compound & method & remark & log10 of the backward rate constant in site⁻¹ s⁻¹ at 300 °C and unit coverages \\
\hline
dissociation of adsorbed Al(CH$_3$CH(CH$_2$)CH$_3$)(CH$_3$) into adsorbed Al(CH$_3$) and adsorbed CH$_3$CH(CH$_2$)CH$_3$ on Al-terminated D023-ZrAl$_3$(110) & harmonic transition-state theory on RPBE//rev-vdW-DF2 & no saddle, as the path falls straight to the products & 9.2 \\